Calculated properties

r2SCAN meta-GGA predicts that In at the Zr position (InZr) in ordered Hf₀.₅Zr₀.₅O₂ (P2₁) (alloy with ordered site occupancies) has a nearest-neighbour In–O distance, charge state +1 of 2.07 Å, a Δr(In) from the lattice site, q = +1 of 0.14 Å, a nearest-neighbour In–O distance, charge state 0 of 2.08 Å, a Δr(In) from the lattice site, q = 0 of 0.08 Å, a nearest-neighbour In–O distance, charge state -1 of 2.09 Å and a Δr(In) from the lattice site, q = -1 of 0.05 Å.

r2SCAN meta-GGA predicts that In at the Zr position (InZr) in PZT 50/50 (R3m) (remark: this charge state isn't settled) has a nearest-neighbour In–O distance, charge state +3 of 2.09 Å, a Δr(In) from the lattice site, q = +3 of 0.20 Å, a nearest-neighbour In–O distance, charge state -1 of 2.09 Å and a Δr(In) from the lattice site, q = -1 of 0.06 Å.